First-principles data

Within rev-vdW-DF2, CoH(PF3)4(ads) on (Co,Si)-terminated CoSi(100) with preadsorbed Co (20.5 nm⁻²) (1.56 nm² cell) (remark: this method missed its lab check on clean surfaces; it may split as it lands; it binds differently on the clean surface) is found to have an E_ads − E_ads(clean surface), positive if weaker of -0.08 eV.
Within r²SCAN+rVV10, the band of the wag of H bonded to Mo and Si (one mode per cell) at the reacting site after the step SiH3* → SiH2* + H* (earlier: SiH4 dissociates at its bond to H) on Mo(110) with no preadsorbed species (1.1 nm² cell) (remark: not checked against measurements; the product may have lower forms) is found to have a per-cell infrared absorption intensity for light polarized normal to the surface of 0.0 km/mol.
Arsenic replacing zinc in ZnInGaO4 [R3m, no. 160] (ordered model, charge +1, no free-carrier scattering, 1e20 defects/cm³) was studied in HSE06 (partly with r²SCAN force constants) + T-matrix and Boltzmann transport (remark: the same calculation in r2SCAN missed its lab check on dopants that give free carriers; the defect's scattering is probably a little low; the real, disordered material conducts heat much less well), where its ⟨τph-def⁻¹⟩ at 0.5 THz (IFC perturbation only) equals 0.094 ns⁻¹ and its ⟨τph-def⁻¹⟩ at 1 THz (IFC perturbation only) equals 2.4 ns⁻¹.
Within rev-vdW-DF2, the reaction SiH2Cl2* → SiH2Cl* + Cl* on Si-terminated TaSi2(10-12) precovered with 11.8 Si per nm² (1.53 nm² cell) (remark: this method missed its lab check on clean surfaces' barriers; it binds differently on the clean surface) is found to have an ETS(covered) − ETS(clean), both relative to the gas phase of 0.76 eV.